Relaxed structures from a DFT study of these cases:
- an O vacancy with added F near the interface of Al2O3 on cation-terminated In0.5Ga0.5As(001)
- an O vacancy near the interface of Al2O3 on cation-terminated In0.5Ga0.5As(001)

They can include metastable forms and reference structures, such as a clean host or a free molecule. Learned potentials proposed many of the starting structures, and made any amorphous part.

A periodic cell (Al58As48FGa28H2In28O98, net moment 1 μB), relaxed in r2SCAN:
263
Lattice="11.849 0 0 0 11.7451 0 0.4268 0.5867 31.418" pbc="T T T"
In 0.427 0.125 0.016
In 6.538 5.55 0.045
O 7.599 10.378 0.039
Ga 9.09 3.106 0.12
Ga 2.588 3.321 0.237
In 11.572 6.433 0.273
In 6.11 0.071 0.391
Ga 8.892 9.173 0.607
Ga 2.922 9.212 0.841
As 4.356 4.717 1.523
As 7.628 1.778 1.653
As 10.25 4.677 1.69
As 7.531 7.415 1.723
As 10.43 10.732 1.738
As 1.647 1.651 1.815
As 1.592 7.476 1.821
As 4.425 10.666 2.011
In 5.903 3.24 3.068
In 11.88 3.188 3.138
Ga 9.009 0.321 3.183
Ga 3.119 6.093 3.194
Ga 8.881 6.063 3.239
In 6.004 8.952 3.221
In 11.863 9.124 3.197
Ga 2.982 0.343 3.391
As 1.686 4.628 4.622
As 10.296 7.576 4.647
As 7.624 10.517 4.606
As 4.438 1.79 4.722
As 10.287 1.793 4.703
As 7.512 4.606 4.68
As 4.353 7.6 4.722
As 1.634 10.516 4.739
In 6.024 0.224 6.115
In 0.085 6.121 6.095
Ga 8.952 9.062 6.12
In 11.878 0.283 6.153
Ga 3.025 3.217 6.162
Ga 8.908 3.201 6.173
In 5.975 6.124 6.16
Ga 3 9.072 6.194
As 1.656 1.738 7.617
As 7.575 1.706 7.636
As 4.376 4.672 7.639
As 10.312 4.676 7.595
As 1.64 7.587 7.628
As 7.579 7.614 7.608
As 4.394 10.546 7.616
As 10.293 10.533 7.611
Ga 8.946 0.247 9.105
Ga 3.021 0.267 9.088
In 5.981 3.196 9.102
In 11.895 3.201 9.093
Ga 3.012 6.132 9.099
Ga 8.957 6.146 9.073
In 5.973 9.068 9.102
In 11.88 9.062 9.091
As 7.594 4.688 10.545
As 1.63 10.545 10.537
As 4.378 1.734 10.562
As 10.315 1.716 10.569
As 1.629 4.694 10.558
As 4.387 7.572 10.565
As 10.313 7.577 10.575
As 7.579 10.526 10.568
In 6.021 0.3 12.041
Ga 3 3.224 12.003
Ga 8.965 3.228 12.021
Ga 2.972 9.037 11.979
Ga 8.931 9.035 12.036
In 11.906 0.25 12.078
In 6.015 6.138 12.077
In 11.909 6.135 12.105
As 4.362 10.504 13.355
As 1.622 1.819 13.481
As 7.605 1.812 13.493
As 4.384 4.648 13.484
As 10.283 10.482 13.495
As 10.33 4.634 13.56
As 1.639 7.642 13.556
As 7.622 7.583 13.569
Ga 3.044 12.019 14.761
Ga 8.966 0.291 14.912
In 5.964 9.145 14.903
In 5.946 3.196 15.028
Ga 3.025 6.109 14.952
In 11.909 3.21 15.138
Ga 8.983 6.069 15.083
In 11.774 8.995 15.083
As 1.575 10.708 16.206
As 4.482 1.461 16.33
As 7.419 10.78 16.311
As 4.484 7.554 16.369
As 10.353 1.566 16.518
As 7.615 4.549 16.54
As 1.75 4.701 16.507
As 10.341 7.446 16.682
Ga 2.879 9.04 17.385
Ga 8.729 9.136 17.517
Ga 3.076 2.897 17.662
In 6.394 6.457 17.827
Ga 8.858 2.811 18.027
In 0.425 0.473 18.07
O 1.488 8 18.109
In 6.052 0.404 18.348
In 0.461 6.184 18.335
O 7.357 8.182 18.409
O 1.623 2.117 18.594
O 7.832 1.5 18.939
O 4.358 3.302 18.945
H 9.635 3.722 19.011
O 2.814 9.999 19.044
O 8.738 10.199 19.114
O 3.418 6 19.485
Al 1.338 8.996 19.55
O 4.289 0.698 19.591
O 5.727 10.283 19.674
O 0.769 4.612 19.763
Al 4.607 4.799 19.797
O 6.098 5.804 19.8
Al 7.222 9.322 19.789
O 11.48 9.322 19.795
O 11.697 11.747 19.993
Al 1.185 2.945 20.097
Al 10.194 10.662 20.149
Al 4.002 10.785 20.156
O 11.715 6.9 20.409
Al 4.357 2.183 20.655
Al 8.022 1.46 20.774
O 11.492 2.498 20.813
O 6.27 2.158 20.921
O 2.204 8.25 20.892
Al 3.123 6.798 20.964
O 9.584 0.486 21.102
O 2.638 2.938 21.101
Al 0.474 5.505 21.245
O 7.192 8.217 21.208
Al 10.969 8.299 21.282
O 4.793 4.003 21.388
Al 6.218 6.708 21.366
O 9.573 9.509 21.375
O 8.582 3.09 21.496
Al 11.503 0.862 21.696
O 3.114 10.549 21.704
Al 10.321 3.28 21.949
Al 6.714 3.675 21.913
O 2.144 5.664 21.968
O 4.569 6.944 21.961
O 7.366 11.91 21.953
O 4.305 1.073 22.215
O 11 4.902 22.257
O 1.334 0.897 22.427
O 6.962 5.435 22.356
O 9.879 7.36 22.443
Al 2.104 9.203 22.407
Al 3.103 4.096 22.452
Al 8.504 8.551 22.508
O 12.139 8.966 22.486
Al 5.986 1.052 22.653
Al 8.996 11.506 22.82
O 10.861 11.423 23.002
Al 2.939 11.855 23.049
O 11.05 2.275 23.219
O 6.539 2.698 23.367
Al 10.339 6.061 23.516
O 1.647 3.759 23.604
O 2.923 8.164 23.607
O 4.201 4.808 23.677
O 8.621 9.955 23.68
Al 1.161 2.038 23.802
Al 3.826 6.626 23.797
Al 11.772 10.175 23.755
O 7.625 7.694 23.86
O 1.689 10.403 23.915
O 8.873 1.181 23.963
Al 7.377 5.974 24.022
O 9.018 5.151 24.221
F 3.973 10.654 24.26
O 6.219 0.492 24.404
O 2.817 1.354 24.413
O 11.85 6.397 24.409
Al 7.37 1.8 24.613
Al 1.241 5.115 24.715
O 5.307 6.811 24.753
Al 10.368 1.678 24.89
Al 2.716 9.314 24.985
Al 8.277 8.94 25.13
O 12.136 1.504 25.247
Al 5.086 4.778 25.232
O 2.69 5.948 25.244
O 11.077 9.555 25.238
O 6.863 4.821 25.259
O 9.556 7.53 25.497
O 6.482 9.578 25.461
Al 8.592 4.139 25.707
Al 11.643 7.84 25.671
O 10.283 3.356 25.757
Al 6.015 11.242 25.829
Al 3.705 1.575 25.91
Al 5.531 8.169 25.883
O 4.637 3.147 25.98
O 7.862 2.529 26.093
O 1.477 8.49 26.088
O 3.912 8.828 26.213
O 1.072 4.355 26.317
O 9.796 12.232 26.282
O 4.59 11.935 26.616
Al 10.387 10.499 26.712
O 8.734 9.646 26.751
Al 0.77 1.104 26.857
O 4.602 5.471 26.935
Al 2.688 5.184 26.985
Al 9.547 6.643 27.007
O 11.314 6.662 27.012
Al 11.454 3.677 27.072
O 6.689 7.526 27.134
O 12.16 11.217 27.05
O 2.409 1.601 27.161
O 8.864 5.034 27.245
O 6.938 12.043 27.196
Al 8.471 1.225 27.36
Al 2.731 8.213 27.509
Al 4.898 3.788 27.731
O 11.556 2.098 27.892
O 2.051 6.561 27.932
Al 7.878 8.736 28.106
O 3.136 3.929 28.223
Al 5.68 6.404 28.155
O 11.001 9.405 28.196
Al 5.414 0.568 28.324
Al 0.412 6.231 28.401
O 4.305 7.719 28.421
O 4.928 2.25 28.504
O 8.887 2.641 28.538
O 6.366 4.671 28.451
O 9.064 7.38 28.481
O 2.081 9.621 28.65
Al 0.463 10.46 28.603
Al 8.1 4.221 28.7
O 11.781 4.544 28.658
Al 3.093 2.086 28.78
O 6.478 9.733 28.779
O 9.141 11.993 28.833
Al 10.451 1.424 29.191
O 3.74 12.031 29.174
Al 10.227 8.407 29.474
Al 5.34 8.618 29.521
O 8.751 9.439 29.588
Al 7.854 10.964 29.636
O 11.638 7.167 29.683
O 11.737 11.803 29.684
O 6.24 7.1 29.807
Al 3.105 10.561 29.752
O 6.486 12.161 29.779
O 1.727 2.217 29.946
Al 0.583 3.568 30.009
O 8.35 4.714 30.443
O 10.867 2.686 30.568
O 4.271 9.486 30.596
H 4.085 3.324 30.683
O 1.414 4.709 31.084
O 10.587 8.667 31.247
O 2.158 10.815 31.222

A periodic cell (Al58As48FGa28H2In28O98, charge -1), relaxed in r2SCAN:
263
Lattice="11.849 0 0 0 11.7451 0 0.4268 0.5867 31.418" pbc="T T T"
In 6.543 5.649 0.015
In 0.526 0.123 0.072
Ga 9.105 3.141 0.081
O 7.905 10.6 0.133
Ga 2.676 3.348 0.253
In 11.459 6.593 0.262
In 6.169 0.05 0.512
Ga 8.999 9.284 0.842
Ga 2.945 9.16 0.856
As 4.409 4.763 1.529
As 7.679 1.825 1.669
As 10.269 4.715 1.659
As 7.555 7.48 1.749
As 1.717 1.685 1.84
As 1.572 7.466 1.83
As 10.579 10.789 1.877
As 4.44 10.622 2.032
In 0.064 3.227 3.121
In 5.947 3.279 3.082
Ga 9.054 0.373 3.225
Ga 3.126 6.091 3.201
Ga 8.904 6.082 3.242
In 6.024 8.959 3.3
In 0.106 9.12 3.309
Ga 3.03 0.352 3.41
As 1.709 4.639 4.637
As 7.664 10.547 4.625
As 4.488 1.805 4.724
As 10.334 1.843 4.721
As 7.544 4.638 4.697
As 4.356 7.593 4.747
As 10.321 7.577 4.673
As 1.703 10.55 4.798
In 6.061 0.246 6.137
In 0.114 6.129 6.12
Ga 8.98 9.077 6.132
In 11.908 0.311 6.172
Ga 3.058 3.22 6.162
Ga 8.942 3.231 6.187
In 5.997 6.135 6.182
Ga 3.046 9.085 6.235
As 7.611 1.731 7.645
As 1.689 1.758 7.631
As 4.399 4.672 7.648
As 10.342 4.688 7.618
As 1.667 7.602 7.645
As 7.603 7.633 7.618
As 10.323 10.546 7.616
As 4.44 10.56 7.639
Ga 3.051 0.278 9.089
Ga 8.973 0.259 9.103
In 6.005 3.203 9.111
In 11.922 3.208 9.108
Ga 3.038 6.137 9.098
Ga 8.98 6.161 9.072
In 6.004 9.078 9.122
In 11.904 9.075 9.099
As 7.618 4.701 10.544
As 1.657 10.559 10.538
As 4.403 1.738 10.568
As 10.339 1.718 10.575
As 1.656 4.707 10.562
As 4.412 7.573 10.568
As 10.332 7.587 10.577
As 7.609 10.542 10.574
In 6.041 0.303 12.039
Ga 3.021 3.229 11.992
Ga 8.98 3.23 12.009
Ga 2.994 9.042 11.965
Ga 8.95 9.04 12.028
In 11.929 0.251 12.076
In 6.037 6.141 12.074
In 11.925 6.14 12.096
As 4.381 10.503 13.35
As 1.643 1.827 13.473
As 7.62 1.819 13.49
As 4.405 4.648 13.476
As 10.344 4.635 13.548
As 1.653 7.651 13.543
As 10.3 10.484 13.488
As 7.643 7.585 13.569
Ga 3.063 0.281 14.738
Ga 8.979 0.291 14.889
Ga 3.037 6.111 14.918
In 5.977 9.138 14.89
In 5.952 3.193 15.022
In 11.917 3.211 15.116
Ga 8.997 6.056 15.072
In 11.781 8.987 15.067
As 1.582 10.708 16.176
As 4.49 1.456 16.324
As 4.49 7.543 16.349
As 7.448 10.765 16.293
As 10.363 1.566 16.495
As 7.643 4.523 16.535
As 1.756 4.71 16.476
As 10.361 7.428 16.676
Ga 2.881 9.037 17.342
Ga 8.746 9.113 17.492
Ga 3.054 2.897 17.616
In 6.405 6.43 17.784
In 0.411 0.458 18.039
Ga 8.876 2.764 18.045
O 1.496 8.01 18.096
In 6.107 0.398 18.3
In 0.496 6.188 18.312
O 7.359 8.158 18.364
O 1.595 2.116 18.553
O 7.917 1.393 18.924
O 4.318 3.348 18.897
H 9.621 3.693 19.035
O 2.825 10.011 18.991
O 8.738 10.153 19.108
O 4.352 0.713 19.537
O 3.354 6.018 19.474
Al 1.368 9.005 19.538
O 5.726 10.249 19.643
O 0.703 4.607 19.734
Al 7.211 9.283 19.747
Al 4.567 4.834 19.764
O 6.053 5.84 19.766
O 11.52 9.348 19.806
O 11.639 11.775 19.971
Al 1.156 2.944 20.055
Al 10.172 10.659 20.139
Al 4.018 10.803 20.074
O 11.771 6.932 20.433
Al 4.447 2.248 20.557
O 6.326 2.386 20.656
Al 7.937 1.491 20.794
O 11.481 2.479 20.814
O 2.255 8.289 20.887
O 2.597 2.951 21.048
Al 3.101 6.796 20.971
O 9.513 0.455 21.127
Al 0.465 5.494 21.227
O 7.207 8.193 21.182
Al 6.211 6.69 21.344
Al 11.028 8.332 21.302
O 4.728 4.056 21.365
O 9.607 9.495 21.368
O 8.587 3.066 21.569
O 3.068 10.629 21.606
Al 11.504 0.845 21.677
Al 6.654 3.64 21.91
Al 10.318 3.252 21.954
O 2.126 5.653 21.968
O 4.56 6.916 21.956
O 7.247 11.977 22.002
O 4.331 1.277 22.101
O 10.982 4.887 22.231
O 1.34 0.882 22.426
Al 3.098 4.064 22.407
O 6.926 5.415 22.357
Al 2.174 9.252 22.393
O 9.928 7.381 22.46
Al 8.526 8.549 22.476
O 0.358 9.035 22.496
Al 8.974 11.543 22.813
Al 5.798 0.738 22.938
Al 3.023 11.998 22.876
O 10.883 11.435 23.009
O 11.102 2.305 23.241
O 6.422 2.596 23.326
Al 10.315 6.023 23.474
O 1.66 3.747 23.607
O 2.913 8.102 23.575
O 8.583 9.982 23.638
F 4.545 11.135 23.553
O 4.184 4.749 23.695
Al 1.17 2.034 23.8
Al 3.853 6.565 23.776
O 7.65 7.7 23.829
Al 11.851 10.227 23.777
O 8.929 1.24 23.922
Al 7.276 6.002 24.031
O 1.833 10.339 24.014
O 8.977 5.205 24.249
O 2.863 1.316 24.391
O 11.789 6.362 24.427
Al 7.428 1.87 24.547
O 6.422 0.475 24.617
Al 1.231 5.113 24.704
O 5.344 6.833 24.684
Al 10.392 1.711 24.89
Al 2.469 8.998 25.035
Al 8.225 8.967 25.081
O 12.16 1.486 25.248
Al 5.074 4.595 25.218
O 6.827 4.768 25.225
O 2.667 5.97 25.235
O 11.074 9.58 25.219
O 6.435 9.556 25.442
O 9.522 7.603 25.549
Al 8.588 4.173 25.715
Al 11.456 7.788 25.674
O 10.298 3.393 25.783
Al 3.75 1.442 25.916
Al 5.457 8.166 25.856
O 4.672 3.011 26.002
Al 6.188 11.216 26.013
O 7.897 2.55 26.06
O 1.305 8.344 26.173
O 3.786 8.761 26.174
O 9.802 0.529 26.28
O 1.088 4.328 26.306
O 4.661 11.833 26.646
O 8.65 9.736 26.687
Al 10.344 10.531 26.676
Al 0.799 1.07 26.847
O 4.573 5.368 26.874
Al 2.663 5.135 26.995
O 11.187 6.599 27.04
Al 9.422 6.686 27.043
Al 11.479 3.685 27.087
O 6.617 7.474 27.069
O 12.148 11.196 27.055
O 2.451 1.494 27.163
O 8.752 5.085 27.251
Al 8.519 1.325 27.38
O 7.027 12.069 27.367
Al 2.653 8.121 27.55
Al 4.888 3.693 27.745
O 11.61 2.092 27.883
O 1.965 6.485 27.962
Al 7.68 8.86 28.021
Al 5.632 6.352 28.102
O 3.133 3.849 28.214
O 10.874 9.475 28.208
Al 12.158 6.236 28.429
O 4.207 7.579 28.387
O 6.108 9.71 28.442
Al 5.451 12.18 28.423
O 4.95 2.154 28.544
O 8.815 2.716 28.537
O 6.295 4.648 28.476
O 8.908 7.491 28.464
Al 0.424 10.425 28.601
Al 8.038 4.261 28.712
O 11.792 4.526 28.687
O 2.024 9.551 28.666
Al 3.116 1.998 28.788
O 9.298 12.104 28.867
Al 10.653 1.406 29.247
O 3.744 11.953 29.214
Al 5.23 8.574 29.419
Al 10.033 8.505 29.453
O 8.487 9.542 29.504
O 6.21 7.121 29.745
O 11.487 7.21 29.67
O 11.836 11.779 29.72
Al 3.066 10.493 29.766
Al 8.098 11.198 29.777
O 1.753 2.178 29.948
O 6.525 12.036 29.903
Al 0.664 3.577 30.03
O 8.346 4.778 30.439
O 10.928 2.698 30.574
O 4.218 9.388 30.583
H 4.144 3.306 30.697
O 1.5 4.694 31.092
O 10.477 8.804 31.186
O 2.164 10.764 31.256

A periodic cell (Al58As48FGa28H2In28O98, charge -1), relaxed in r2SCAN:
263
Lattice="11.849 0 0 0 11.7451 0 0.4268 0.5867 31.418" pbc="T T T"
Ga 9.102 3.138 0.011
In 0.615 0.14 0.079
O 7.964 10.608 0.077
Ga 2.684 3.425 0.215
In 11.503 6.566 0.222
In 6.237 0.012 0.558
Ga 3.038 9.176 0.827
Ga 9.042 9.305 0.813
As 4.449 4.818 1.483
As 10.278 4.713 1.623
As 7.716 1.841 1.651
As 7.588 7.514 1.734
As 1.777 1.735 1.824
As 1.626 7.481 1.776
As 10.624 10.813 1.848
As 4.482 10.627 2.067
In 5.976 3.313 3.035
In 0.084 3.249 3.096
Ga 9.098 0.394 3.204
Ga 3.155 6.115 3.175
Ga 8.934 6.097 3.21
In 6.063 8.958 3.32
In 0.155 9.129 3.263
Ga 3.063 0.383 3.406
As 1.735 4.661 4.615
As 10.357 7.599 4.641
As 7.702 10.57 4.615
As 4.527 1.842 4.706
As 10.367 1.862 4.711
As 7.57 4.657 4.674
As 4.376 7.601 4.749
As 1.726 10.569 4.778
In 6.089 0.27 6.119
Ga 3.08 3.243 6.145
In 0.14 6.151 6.1
Ga 9.016 9.093 6.114
In 11.932 0.322 6.161
Ga 8.962 3.252 6.169
In 6.021 6.141 6.173
Ga 3.067 9.108 6.224
As 1.71 1.777 7.618
As 7.63 1.754 7.639
As 4.417 4.689 7.645
As 10.364 4.712 7.602
As 1.682 7.626 7.639
As 7.628 7.65 7.601
As 4.461 10.587 7.628
As 10.344 10.563 7.613
Ga 3.067 0.301 9.082
Ga 8.989 0.277 9.095
In 6.015 3.216 9.11
In 11.933 3.222 9.094
Ga 3.052 6.158 9.089
Ga 8.999 6.179 9.062
In 6.021 9.091 9.103
In 11.916 9.092 9.104
As 7.637 4.713 10.536
As 1.67 10.585 10.537
As 10.35 1.738 10.574
As 4.407 1.76 10.578
As 1.665 4.724 10.552
As 4.426 7.592 10.561
As 10.335 7.609 10.584
As 7.62 10.557 10.564
In 6.048 0.31 12.03
Ga 8.982 3.24 12.016
Ga 3.02 3.259 12.001
Ga 3.002 9.06 11.957
Ga 8.948 9.066 12.039
In 11.942 0.279 12.079
In 11.928 6.146 12.086
In 6.058 6.155 12.059
As 4.384 10.523 13.354
As 7.613 1.824 13.499
As 1.628 1.871 13.501
As 4.431 4.668 13.475
As 1.646 7.672 13.526
As 10.311 10.514 13.495
As 10.332 4.661 13.553
As 7.636 7.601 13.576
Ga 3.059 0.307 14.728
Ga 8.978 0.306 14.902
Ga 3.061 6.158 14.881
In 5.968 9.147 14.901
In 5.938 3.184 15.042
Ga 9.023 6.105 15.099
In 11.739 8.958 15.068
In 11.867 3.247 15.154
As 1.561 10.719 16.131
As 7.494 10.725 16.309
As 4.479 1.423 16.366
As 1.807 4.726 16.43
As 4.431 7.609 16.38
As 7.649 4.499 16.532
As 10.31 1.599 16.564
As 10.432 7.381 16.719
Ga 2.889 9.188 17.422
Ga 8.769 9.004 17.464
Ga 3.006 2.878 17.597
In 6.342 6.375 17.714
In 0.4 0.439 17.988
Ga 8.78 2.72 18.153
O 1.508 8.187 18.212
O 7.322 8.092 18.282
In 6.124 12.015 18.278
In 1.027 6.184 18.488
O 1.514 2.144 18.571
O 4.164 3.417 18.932
O 7.836 1.32 19.025
O 2.81 10.25 19.049
H 9.413 3.681 19.174
O 8.778 9.949 19.156
O 11.962 4.684 19.557
O 5.726 10.166 19.617
O 4.545 0.735 19.699
O 5.764 5.943 19.664
O 2.901 6.041 19.672
Al 1.397 9.19 19.663
Al 7.183 9.155 19.704
Al 4.27 4.968 19.791
Al 0.77 3.087 19.86
O 11.751 11.515 19.933
O 11.468 9.088 19.962
Al 10.191 10.446 20.165
Al 4.102 10.832 20.191
Al 4.627 2.357 20.524
O 11.281 2.352 20.732
O 0.61 6.873 20.847
Al 7.909 1.324 20.9
O 6.366 2.353 20.865
O 2.481 8.623 20.954
O 9.59 12.128 21.041
O 1.789 3.721 21.113
O 7.236 8.047 21.122
Al 2.763 6.912 21.237
O 4.552 4.109 21.256
Al 0.706 5.175 21.338
Al 6.072 6.625 21.302
Al 11.469 0.719 21.518
Al 11.331 8.133 21.48
O 9.565 9.635 21.615
O 8.56 2.955 21.677
O 3.239 10.896 21.805
Al 10.27 3.227 21.938
O 4.442 6.819 21.886
O 3.647 2.029 21.976
Al 6.851 3.58 22.041
O 7.374 11.72 22.089
O 11.016 4.812 22.215
O 6.87 5.373 22.318
O 9.997 7.297 22.349
O 1.21 1.006 22.409
Al 3.11 3.8 22.432
Al 8.541 8.392 22.396
O 2.197 5.728 22.499
O 0.491 9.072 22.579
Al 2.358 9.426 22.551
Al 2.937 0.648 22.743
F 5.473 9.799 22.718
Al 9.169 11.314 22.68
O 10.986 11.389 22.974
O 10.92 2.383 23.315
Al 10.304 5.925 23.442
Al 6.662 10.705 23.459
O 6.443 2.767 23.583
O 3.013 8.108 23.582
Al 0.789 2.136 23.713
O 1.683 3.609 23.728
O 4.237 4.522 23.708
Al 3.824 6.357 23.73
O 8.333 9.948 23.672
O 7.761 7.602 23.79
O 8.933 0.979 23.878
Al 11.935 10.232 23.866
Al 7.105 5.991 24.054
O 8.932 5.138 24.195
O 1.857 10.283 24.177
O 3.209 0.962 24.408
O 11.753 6.357 24.4
Al 7.384 1.544 24.459
O 5.411 6.836 24.461
Al 1.292 5.151 24.587
Al 5.418 3.758 24.717
O 6.45 11.855 24.782
Al 10.261 1.651 24.951
Al 8.229 8.802 25.115
Al 2.469 8.853 25.072
O 12.094 1.381 25.187
O 2.697 5.986 25.201
O 10.994 9.548 25.196
O 6.789 4.73 25.269
O 6.396 9.444 25.31
O 9.511 7.556 25.582
Al 8.531 4.093 25.663
Al 11.445 7.736 25.671
Al 5.422 8.024 25.744
O 10.262 3.332 25.829
O 7.924 2.393 25.901
Al 3.863 1.225 25.967
O 4.779 2.809 26.038
O 1.059 4.393 26.233
O 1.264 8.307 26.212
O 3.794 8.635 26.201
O 9.765 12.223 26.32
Al 6.296 10.918 26.424
O 8.556 9.711 26.659
Al 10.312 10.501 26.673
Al 0.827 1.019 26.773
Al 2.687 5.155 26.913
O 4.765 11.724 26.85
Al 11.518 3.676 27.046
O 4.494 5.443 27.006
O 11.18 6.55 27.03
Al 9.428 6.597 27.047
O 6.604 7.427 26.996
O 12.128 11.16 27.013
O 2.482 1.382 27.12
O 8.697 5.041 27.204
Al 8.526 1.361 27.402
Al 2.672 8.089 27.606
O 7.104 12.063 27.564
Al 4.856 3.771 27.677
O 11.661 2.06 27.834
O 1.978 6.466 27.964
Al 7.68 8.735 28.022
O 3.05 3.784 28.089
Al 5.57 6.379 28.097
O 6.12 9.716 28.148
O 10.848 9.474 28.188
Al 12.175 6.21 28.404
Al 5.45 0.568 28.525
O 8.604 2.739 28.514
O 6.245 4.723 28.546
O 8.936 7.447 28.455
O 4.193 7.628 28.496
Al 0.448 10.383 28.549
O 4.945 2.257 28.586
Al 3.089 2.04 28.738
Al 7.96 4.307 28.7
O 11.787 4.508 28.662
O 2.056 9.565 28.665
O 9.381 12.167 28.917
Al 10.824 1.327 29.25
Al 5.274 8.7 29.328
O 3.72 12.057 29.281
Al 10.033 8.495 29.438
O 8.449 9.547 29.444
O 11.51 7.214 29.635
O 6.352 7.317 29.65
Al 8.113 11.236 29.708
O 11.96 11.725 29.704
Al 3.071 10.561 29.76
O 1.742 2.208 29.939
Al 0.663 3.604 30.018
O 6.483 11.96 29.972
O 8.364 4.836 30.413
O 10.943 2.688 30.529
O 4.329 9.534 30.528
H 4.122 3.431 30.614
O 1.48 4.745 31.077
O 10.483 8.794 31.158
O 2.205 10.755 31.283
In 6.997 6.329 31.351
